DFT results

[rev-vdW-DF2] clean Ir(111) surface, band of the Ir-H stretch of IrH bonded to 9 Ir (one mode per cell) at the reacting site after the step H2O → OH* + H* (H2O dissociates at a bond to H), cell area 1.0 nm² (remark: the product may have lower forms): average interatomic distance in the bonds that stretch = 1.616 Å